{"compound": "LaScV2O8", "space_group": "I-4m2", "method": "DFT (PBEsol)", "static dielectric constant κ": 23}
{"compound": "CrGeO4(110) slab", "space_group": "I41md", "system": "8.8 Å film", "method": "HSE03", "remark": "doubtful", "calculated energy gap [eV]": 0.3}
{"compound": "Ba2Sr3InGa5", "space_group": "P-6m2", "system": "neutral gallium-site vacancy (VGa) (4-fold site), 33-atom cell", "method": "DFT (PBEsol)", "average DOS within approximately ±0.4 eV of the Fermi level [states/eV per atom]": 0.616}
{"compound": "TiCu2Al", "space_group": "P63/mmc", "method": "PET-OMAD-S (machine-learned potential)", "bulk modulus [GPa]": 131}
{"compound": "MnRh5In4(101) slab", "space_group": "P4/mmm", "system": "12.4 Å film", "method": "HSE06 hybrid DFT", "average DOS within approximately ±0.2 eV of the Fermi level [states/eV per atom]": 0.252, "spin polarisation of the electronic states near the Fermi level [%]": 4.46, "largest local magnetic moment (spin contribution) [μB]": 4.323}
{"compound": "HfTiGaC", "space_group": "P-3m1", "system": "silicon incorporated on the carbon sublattice (SiC) (next to 6 Ti), 1 in 8", "method": "DFT (PBEsol)", "average DOS within approximately ±0.4 eV of the Fermi level [states/eV per atom]": 0.396}
{"compound": "monoclinic InNbO4", "system": "iridium incorporated on the niobium sublattice (IrNb), 1 in 4", "method": "BLYP", "net μ_spin per cell [μB]": 2, "largest local magnetic moment (spin contribution) [μB]": 1.005}
{"compound": "BaMgBiF(100) slab", "space_group": "P4/nmm", "system": "11.6 Å film", "method": "HSE06 hybrid DFT", "surface energy [J/m²]": 0.6}
{"compound": "CsNa2TaS4", "space_group": "I-42m", "method": "DFT (PBEsol)", "remark": "doubtful", "harmonic mean of the directional hole effective masses [m_0]": 1.458}
{"compound": "MgZrN2(101) slab", "space_group": "I41/amd", "system": "4.0 Å film", "method": "HISS", "calculated lowest direct bandgap [eV]": 3.337}
{"compound": "Bi5Sb7", "space_group": "Cm", "system": "neutral antimony-on-bismuth antisite defect (SbBi) (site 1 of 3), 36-atom cell", "method": "HSE06 hybrid DFT", "calculated energy gap between occupied and unoccupied states [eV]": 0.046}
{"compound": "Pt2Cu5", "space_group": "C2/c", "method": "r2SCAN meta-GGA", "average DOS within approximately ±0.4 eV of the Fermi level [states/eV per atom]": 0.388}
{"compound": "VPd5(100) slab", "space_group": "Cmmm", "system": "5.8 Å film", "method": "r2SCAN meta-GGA", "net magnetic moment μ [Bohr magnetons per atom]": 0.3}
{"compound": "CoPt2Ni", "space_group": "I4/mmm", "method": "PET-OMat-S (machine-learned potential)", "remark": "without LO-TO splitting", "maximum zone-center phonon frequency (no LO-TO splitting) [1/cm]": 224}
{"compound": "LiScTi2O6", "space_group": "Pmc21", "system": "zinc incorporated on the lithium sublattice (ZnLi), 1 in 4", "method": "HISS", "calculated largest gap near EF [eV]": 4.320, "calculated energy gap between occupied and unoccupied states [eV]": 0.647, "net μ_spin per cell [μB]": 1, "largest local magnetic moment (spin contribution) [μB]": 0.355}
{"compound": "GaB2NAs2", "space_group": "P3m1", "system": "neutral boron-on-gallium antisite defect (BGa), 54-atom cell", "method": "HSE12s", "calculated largest gap near EF [eV]": 0.650, "calculated energy gap between occupied and unoccupied states [eV]": 0.650}